When the reaction Ru(tmm)(CO)3 → Ru(tmm)(CO)2* + CO (Ru(tmm)(CO)3 = tricarbonyl(trimethylenemethane)ruthenium) at a full inhibitor layer of (tert-butyl)(dimethylamino)dimethylsilane (bound by SiMe2(tBu)(NMe2) + H* → SiC6H15* + C2H7N; 0.7 per nm²) on methylated amorphous SiO₂ with 2.8 Si-CH₃/nm² and 1.4 OH/nm² (model of SiOCH) (1.45 nm² periodic slab, gas held at 10 Pa) is calculated with transition-state theory on ωB97M-V//r2SCAN+rVV10 (remark: not checked against measurements; a spectator ligand has slipped on or left its metal; from a constrained structure, not a true saddle; one patch of a glass that a learned potential made; the constraint may raise the top; the slab may have a lower form; the true top may be higher; with estimated vibrations), the log10 of the net rate per site in s⁻¹, ignoring competing reactions (150 °C) is -19.4, the log10 of the net rate per site in s⁻¹, ignoring competing reactions (250 °C) is -15.8 and the log10 of the net rate per site in s⁻¹, ignoring competing reactions (350 °C) is -13.3.

When the reaction O-[C6H12BO2]* + HfCl4 → O-HfCl3* + [C6H12BO2]Cl at a full inhibitor layer of pinacolborane (bound by HBpin + H* → BC6H12O2* + H2; 3.3 per nm²) on a-HfO₂ (6.7 OH/nm²) (1.19 nm² periodic slab, gas held at 10 Pa) is calculated with transition-state theory on HSE06-D3(BJ)//r2SCAN+rVV10 (remark: not checked against measurements; a surface atom is drawn up, over an unknown barrier; an unconfirmed saddle; includes a rearrangement of the surface; one patch of a glass that a learned potential made; other bonds change too; the top may be a constrained point on the way into the layer; with estimated vibrations), the log10 of the net rate per site in s⁻¹, ignoring competing reactions (150 °C) is -14.4, the log10 of the net rate per site in s⁻¹, ignoring competing reactions (250 °C) is -11.9 and the log10 of the net rate per site in s⁻¹, ignoring competing reactions (350 °C) is -10.2.

We ran transition-state theory on optB88-vdW//r2SCAN+rVV10 on the reaction [C8H17S]* + MoO2Cl2 → Cl* + [C8H17S]MoO2Cl* at a full inhibitor layer of 1-octanethiol (bound by OctSH → C8H17S* + ½ H2; 5.6 per nm²), less one molecule per cell, on bare (100) face of TiN (1.78 nm² periodic slab, gas held at 10 Pa) (remark: not checked against measurements; from a constrained structure, not a true saddle; in the adsorbed product the ligand only bridges to the surface; other bonds change too; the reference layer relaxed to a lower form; the top may be a constrained point on the way into the layer; the top of the way in, as none of the reaction's own was located; with estimated vibrations) and found that its log10 of the net rate per site in s⁻¹, ignoring competing reactions (250 °C) is -1.4, its log10 of the net rate per site in s⁻¹, ignoring competing reactions (400 °C) is -1.2 and its log10 of the net rate per site in s⁻¹, ignoring competing reactions (550 °C) is -1.3.

When the reaction [C4H9S]* + Si(OH)(OtBu)3 → OH* + [C4H9S]Si(OtBu)3 (Si(OH)(OtBu)3 = tris(tert-butoxy)(hydroxy)silane) at a full inhibitor layer of butanethiol (bound by BuSH → C4H9S* + ½ H2; 6.1 per nm²), less one molecule per cell, on bare (111) face of copper (1.48 nm² periodic slab, gas held at 10 Pa) is calculated with transition-state theory on optB88-vdW//r2SCAN+rVV10 (remark: not checked against measurements; a surface atom is drawn up, over an unknown barrier; an inhibitor lifts off the surface, over an unknown barrier; from a constrained structure, not a true saddle; the final products' energy is unknown; with estimated vibrations), the log10 of the net rate per site in s⁻¹, ignoring competing reactions (150 °C) is -31.6, the log10 of the net rate per site in s⁻¹, ignoring competing reactions (250 °C) is -25.9 and the log10 of the net rate per site in s⁻¹, ignoring competing reactions (350 °C) is -22.0.